{"formula": "clean (110) surface of rutile-phase TiO2 following HBr adsorption to a coverage of 5.2 molecules/nm²", "case": "removal of one surface atom as H2O(g), in-plane supercell area: 1.15 nm2", "xc": "RPBE//r²SCAN+rVV10", "remark": "not checked against measurements; an upper bound; sensitive to the slab's thickness", "energy cost of removal at the easiest site found, with any ligands abstracted from the surface [eV]": 1.08}
{"formula": "Si0.5Ge0.5(100)-(2×1), with one H on each dimer atom, after replacing 6.5 H per nm² by Cl", "case": "removal of one surface atom as SiCl4(g), 1.23 nm² cell", "xc": "HSE06//r²SCAN+rVV10", "remark": "not checked against measurements; an upper bound; one random arrangement of the alloy", "energy cost of removal at the easiest site found, with any ligands abstracted from the surface [eV]": 2.82}